Computed values

According to PBEsol, hexagonal PbZnSe<sub>2</sub> [P6<sub>3</sub>mc, no. 186] has a mean clamped-ion dielectric constant of 8.775, a n<sub>avg</sub> (long-wavelength limit, mean over directions) of 2.962 and a lowest Γ-point phonon frequency excluding acoustic modes (imaginary reported as negative) of -25.53 cm⁻¹.
According to PET-OMat-S (machine-learned potential), Be12Hf [I4/mmm] has an isotropic shear modulus μ (Hill approximation) of 129.9 GPa, a Hill Young's modulus E<sub>H</sub> of 287.0 GPa, an elastic stiffness coefficient c<sub>11</sub> of 349.6 GPa, an elastic stiffness coefficient c<sub>12</sub> of -12.29 GPa, an elastic stiffness coefficient c<sub>13</sub> of 40.64 GPa and an elastic stiffness coefficient c<sub>33</sub> of 254.6 GPa.
At the PBEsol level, W3Zr4MoSi8 [Pm] shows a volume per atom of 16 Å³/atom.
According to r2SCAN, hcp Ag [P6<sub>3</sub>/mmc, no. 194] (-3.6% biaxial strain in the (0001) plane) has a mean density of states in a window of roughly ±0.2 eV centred on E<sub>F</sub> of 0.262 states/eV per atom, an average electron speed at the Fermi level of 14.63 10⁵ m/s and an average in-plane stress (σ<sub>xx</sub> + σ<sub>yy</sub>)/2 (tensile > 0) of -8.651 GPa.
According to MACE-MPA-0 (machine-learned potential), rhombohedral LaAl<sub>3</sub>O<sub>6</sub> [R3, no. 146] has an elastic stiffness coefficient c<sub>44</sub> of 71.80 GPa, a Hill-averaged Poisson ratio of 0.283, a polycrystalline longitudinal sound velocity of 7.871 km/s, an aggregate shear-wave velocity V<sub>S</sub> of 4.330 km/s and an elastic Debye temperature θ<sub>D</sub> of 660.3 K.
At the PBE level, orthorhombic In<sub>2</sub>GaP<sub>2</sub>As [Imm2, no. 44] (+0.75% biaxial strain in the (001) plane) shows a volume per atom of 26 Å³/atom.
According to r2SCAN, trigonal Ti<sub>2</sub>V<sub>3</sub>MoN<sub>6</sub> [P3m1, no. 156] (at 15 GPa) has a theoretical E<sub>gap</sub> of 0.0 eV.
At the PBE level, orthorhombic Ti<sub>2</sub>HfCN<sub>2</sub> [Immm, no. 71] (at 4 GPa) shows a maximum first-shell Ti–neighbour separation r<sub>max</sub> of 2.206 angstrom and a relative change in volume ΔV/V<sub>0</sub> of -1.502 %.